Computed values

Al2B5N7 [C2, no. 5], P-on-N substitution (site 1 of 4), dopant: P, 7.14% by GGA-PBEsol (remark: doubtful: the cell isn't fully relaxed) => calculated maximum gap around the Fermi energy 2.625 eV, calculated occupied-unoccupied gap 2.625 eV